DFT results

The reaction Ta-O + NH3 → Ta-NH2 + H-O of one molecule with one Ta-O bond in Ta2O5 glass (at one 2.07 Å bond picked as typical, with the attacked Ta bonded to 6 O, and the leaving O to 3 Ta at angles of 106° and 106° to the bond) was studied in r2SCAN on r2SCAN+rVV10 geometries (remark: not checked against measurements; a learned potential made the glass; other bonds change too; the search is unsure in glasses with a metal), where its insertion energy of the intact molecule from the gas phase to a site beside the bond in the empty glass equals 0.71 eV.
the splitting of surface-bound CH2NH2 into surface-bound CH2 and NH2 on the Si-terminated (210) face of HfSi (b shortest, a longest) was studied in r2SCAN+rVV10//rev-vdW-DF2 (remark: the same calculation in rev-vdW-DF2 missed its lab check), where its activation energy from the adsorbed reactant equals 1.07 eV.
the junction of (110)-oriented bcc tantalum with (0001)-oriented hcp ruthenium (the lowest in energy of 3 small samples, listed from the bottom up, matched at 9:11 surface cells, strained by up to 0.1%, each crystal's close-packed rows turned from the last one's by 5°, with about 50% of the atoms exchanged at random between the two interfacial planes) was studied in PBEsol + SOC + Landauer transport (remark: the same calculation in r2SCAN missed its lab check on sharp joins of pure metals; the mixing is imposed, and needn't be stable), where its resistance-area product equals 0.956 fΩ m², its average reflection probability R for electrons incident from the lower Ta side equals 62.9 %, its mean electron reflection probability for incidence from the upper Ru equals 61.0 % and its Landauer–Büttiker conductance per unit area equals 0.6484 ×10¹⁵ S/m².
The reaction Si(nPr)(OMe)3 → Si(nPr)(OMe)2* + OMe* (Si(nPr)(OMe)3 = trimethoxy(propyl)silane) on amorphous TiO2 with 4.1 OH per nm² (1.46 nm² cell, gas at 10 Pa) was studied in transition-state theory on r2SCAN+rVV10 (remark: this method missed its lab check on sticking probabilities; one patch of a glass that a learned potential made), where its lg(A/s⁻¹) for the forward reaction of the adsorbed reactant, T = 250 °C equals 10.8 and its log10 of the first-order rate constant for reaction of the adsorbed species, in s⁻¹, at 250 °C equals 8.7.
Within HSE06 on r2SCAN geometries, a Ga atom (bonded to 4 O at 1.84 to 1.88 Å) in amorphous InGaZnO4 of low density (5.24 g/cm³) (defect-free, quenched sample 2) (remark: such values missed their lab check; a learned potential made the glass) is found to have a quadrupole interaction constant C_Q of the ⁷¹Ga nucleus of 18.8 MHz.
The reaction RuCp2 → C10H9Ru* + H* (by C-H scission; RuCp2 = bis(cyclopentadienyl)ruthenium) at a full inhibitor layer of acetylacetone (enol) (bound by Hacac → C5H7O2* + ½ H2; 2.5 per nm²) on Ru (0001), bare (1.57 nm² cell, gas at 10 Pa) was studied in transition-state theory on r2SCAN+rVV10 (remark: not checked against measurements; the inhibitors move aside, over an unknown barrier; with estimated vibrations), where its activation energy of the reaction from the adsorbed state, from the local Arrhenius slope at 250 °C equals 1.23 eV, its lg(A/s⁻¹) for the forward reaction of the adsorbed reactant, T = 250 °C equals 12.1, its log10 of the first-order rate constant for reaction of the adsorbed species, in s⁻¹, at 250 °C equals 0.2, its common logarithm of the rate coefficient for the reverse process (per second) at 250 °C equals 9.6 and its log10 of the reactive sticking coefficient at 250 °C equals -9.2.
Within ωB97M-V/SMD//B3LYP-D4, the third transition state in the aqueous oxidation of the Si-Si bond of Si(SiH3)F2-SiH3 (a cluster model of silicon) by HO2⁻ (3 further explicit waters, etchant at 1 mol/L, multistep oxidation; at this point: Si-O forms and Si-O breaks) is found to have a bond order (Wiberg) of the Si–Si linkage to the departing fragment of 0.93, an intrinsic atomic orbital partial charge on the central silicon atom of 1.13 e, an IAO partial charge of the leaving silicon atom of 0.44 e and a Wiberg bond index (WBI) for the incipient Si–O bond of 0.08.
Within DFT-r2SCAN, an In atom (bonded to 6 O at 2.08 to 2.30 Å) in amorphous In-Zn-O with In:Zn = 1:1 (defect-free, quenched sample 3) (remark: such values missed their lab check, which had only other elements; a learned potential made the glass) is found to have a nuclear quadrupole interaction constant C_Q(¹¹⁵In) of -190 MHz and an EFG tensor asymmetry of 0.24.
Within r2SCAN ΔSCF on r2SCAN+rVV10 geometries, a surface Si atom (bonded to 3 Co and 2 Si, and to O of the adsorbate; level with the adsorbate-free surface's top heavy atom) beside intact adsorbed acetylacetone (enol) on (111)-oriented CoSi2 with a bare surface ending in the atomic planes Si, Co, Si (coverage 0.91 per nm²) (remark: its lab check passed, but had no case like this) is found to have a BE(Si 2p3/2) relative to the Fermi edge with single-line experimental calibration of 99.69 eV, a Si 2p3/2 relative binding energy (substrate line set to zero) of 0.30 eV, an initial-state contribution to the Si 2p3/2 core-level shift relative to the substrate peak of 0.22 eV and a ΔBE_final(Si 2p3/2) vs. substrate peak of 0.08 eV.
an additional lanthanum atom in the amorphous ZrO2 matrix (charge +3, Fermi level at mid-gap, mean over cells' lowest sites) was studied in r2SCAN+rVV10 on r2SCAN geometries (remark: not checked against measurements; a learned potential made the glass), where its solution energy referenced to bulk La equals -6.36 eV and its solution energy relative to a free La atom equals -10.58 eV.
Within r2SCAN+rVV10, polar orthorhombic Pca2₁ HfO2 with Al on an Hf site paired with a vacant O site at the 180° domain wall on (010) (with the tetragonal pattern kept and the polar layers in register, charge +1, defect at (0, 0, 0) and (-0.25, -0.25, 0.25) of the non-polar parent's cell, 3-fold O site, one defect per 53 Å² of wall, wall moving with oxygen staying in its cation tetrahedron) (remark: not checked against measurements) is found to have an Eb of the pristine domain wall (same wall area) of 0.264 eV.
Si(100)-(2×1) with one Cl on each dimer atom and adsorbed NbCl5 (coverage 0.85 per nm², intact) was studied in ωB97M-V//r2SCAN+rVV10 (remark: not checked against measurements), where its adsorption energy (negative if bound) equals -0.46 eV.
Within ωB97M-V//ωB97X-D3(BJ), gaseous OsO2Cl (name: chlorodioxoosmium) is found to have an Os 5d character of the excess-electron orbital in the relaxed anion of 72 %, an O 2p character of the excess-electron orbital in the relaxed anion of 14 %, a Cl 3p character of the excess-electron orbital in the relaxed anion of 12 % and an rms radius of the anion orbital holding the extra electron after geometry relaxation of 1.5 angstrom.
An O atom (neighbours Ga at 1.88 Å (which has 5 O), Ga at 1.89 Å (3 O), Ga at 1.95 Å (6 O); 3.36 Å from the defect) at an O vacancy (charge +1; the missing O was bonded to 2 Ga; nearest metals Ga at 1.9 Å, Ga at 2.9 Å, Ga at 3.1 Å, Ga at 3.4 Å and Ga at 3.5 Å) in Ga2O3 in the amorphous phase was studied in LAK on r2SCAN geometries (remark: not checked against measurements; a learned potential made the glass; this form is never the stable one in HSE06), where its one-third of the trace of the ¹⁷O hyperfine tensor equals -49.2 MHz, its smallest-magnitude principal value of the ¹⁷O hyperfine tensor equals -35.6 MHz, its intermediate-magnitude principal value of the ¹⁷O hyperfine tensor equals -35.8 MHz and its largest-magnitude principal value of the ¹⁷O hyperfine tensor equals -76.2 MHz.
a V_O–2H complex near the a-Al2O3/bixbyite In2O3(001) interface (5.2 Å into the amorphous Al2O3 from interface 1) was studied in DFT-HSE06 (remark: one site in one model), where its total spin magnetization in charge state +2 equals 0.00 Bohr magnetons.
Within PBEsol on HSE06 geometries, silicon replacing hafnium in HfO2 (space group Pca21) (charge +1, spin 1/2, about C1 symmetry, nucleus: Si with 6 O at 1.78 to 1.87 Å, part of the defect, 1.78 Å from the atom with the most spin) (remark: the electron may be partly the host's own; the isotropic part lacks core polarization) is found to have a ²⁹Si isotropic hyperfine coupling constant of 26.5 MHz and a ²⁹Si dipolar hyperfine coupling T (A∥ = a_iso + 2T) of -0.49 MHz.
O at the Σ5(001) twist GB in fcc Rh (1.38 solute atoms per nm²) was studied in RPBE (remark: the same calculation in r2SCAN missed its lab check), where its most negative segregation energy among the sites, from the most stable site in bulk Rh (negative = attractive) equals -1.03 eV.
Within r2SCAN-D4//ωB97X-D3(BJ), CoBr(CO)2 → CoBr(CO) + CO (gas phase) (remark: not checked against measurements) is found to have a bond dissociation energy D_0 of 1.29 eV.
Within a collision-limit estimate on CCSD(T)//PBE0-D3(BJ), the gas-phase reaction Zr(NMe2)3(SH) → Zr(NMe2)3 + SH (remark: not checked against measurements) is found to have a common logarithm of an upper bound on the high-pressure-limit rate constant in s⁻¹ at 200 °C of -26.9, a common logarithm of an upper bound on the high-pressure-limit rate constant in s⁻¹ at 300 °C of -19.2 and a common logarithm of an upper bound on the high-pressure-limit rate constant in s⁻¹ at 400 °C of -13.8.
An O atom (bonded to 4 Zn; 2.92 Å from the defect) at interstitial H (charge -1; as H on metal; nearest metals Zn at 1.6 Å, Zn at 1.7 Å, Ga at 2.3 Å, Zn at 2.9 Å and Zn at 3.0 Å) in amorphous In-Ga-Zn oxide (In:Ga:Zn = 1:3:6) was studied in LAK on r2SCAN geometries (remark: such values missed their lab check; a learned potential made the glass; usually not the lowest form at this charge), where its C_Q(¹⁷O) equals -1.34 MHz.
Within optB88-vdW//r2SCAN+rVV10, the reaction Mo(PhEt)2 → Mo(PhEt)* + PhEt* (Mo(PhEt)2 = bis(ethylbenzene)molybdenum) at a full inhibitor layer of aniline (bound by aniline → C6H6N* + ½ H2; 4.5 per nm²) on bare TiN(100) (1.78 nm² cell) (remark: not checked against measurements; a structure isn't fully relaxed; a surface atom is drawn up, over an unknown barrier; from a constrained structure, not a true saddle; its electronic state is in doubt) is found to have a ΔETS (vs. separated reactants) of 4.67 eV and a transition-state destabilization by the inhibitor (positive if raised), inhibited minus uninhibited surface at their respective best sites of 4.83 eV.
A Ga atom (neighbours O at 1.82, 1.86 and 1.95 Å; nearest metal Ga at 2.79 Å; 1.83 Å from the defect) with the most spin in its sphere at an O vacancy (charge +1; the missing O was bonded to 3 Ga; nearest metals Ga at 1.8 Å, Ga at 2.2 Å, Ga at 2.2 Å, Ga at 2.7 Å and Ga at 3.4 Å) in amorphous In-Ga-O with In:Ga = 1:5 was studied in DFT-r2SCAN (remark: not checked against measurements; a learned potential made the glass; this method's Ga and In couplings were 30 to 70% too small in two measured radicals; the isotropic part lacks core polarization; this form is never the stable one in HSE06), where its isotropic average Tr(A)/3 of the ⁶⁹Ga hyperfine tensor equals 3151 MHz, its ⁶⁹Ga hyperfine tensor eigenvalue closest to zero equals 3076 MHz, its ⁶⁹Ga hyperfine coupling Ayy (intermediate-magnitude principal value) equals 3079 MHz and its ⁶⁹Ga HFC tensor principal value of greatest magnitude equals 3298 MHz.
Within DFT-HSE06, a threefold-coordinated Si atom (O_3≡Si•) near the interface of SiO2 on Si(001) (model 3) (3.6 Å into the amorphous SiO2 from interface 2, total charge 0, reaction: Si-H + HF → Si-F + H2) (remark: one path at one site in one model; not checked against measurements) is found to have a reaction energy of -0.84 eV.
Within r2SCAN+rVV10, substitutional vanadium (V_W) in free-standing ML 2H-WSe2 at 4% tensile biaxial strain (remark: such values missed their lab check) is found to have a donor level (+/0) above Ev of -0.32 eV, a donor level (+/0) below Ec of 1.43 eV, a Fermi-level position of the +1/0 charge-state transition, with the vacuum level as zero of -5.72 eV, an acceptor level (0/-) above Ev of 0.57 eV, an acceptor level (0/-) below Ec of 0.54 eV and a Fermi-level position of the 0/-1 charge-state transition, with the vacuum level as zero of -4.83 eV.